{"formula": "homogeneous gas-phase protolytic reaction between IrCl(CO)3 and H2O2 producing Ir(OOH)(CO)3 and HCl", "xc": "ωB97X-D3(BJ)", "activation entropy at 298 K and 1 bar relative to the separated reactants on the singlet surface [J/(mol K)]": -175.7, "ZPE correction to the singlet barrier height measured from the isolated reactants [kJ/mol]": 3.5}
{"formula": "gas-phase abstraction from SiH3N(CH3)2 by atomic oxygen to form SiH3N(CH2)(CH3) and OH", "xc": "ωB97X-D3(BJ)", "standard entropy of activation at 298 K (p° = 1 bar) on the triplet surface with respect to infinitely separated reactants [J/(mol K)]": -110.9, "zero-point correction to the triplet barrier height measured from the separated reactants [kJ/mol]": -5.8}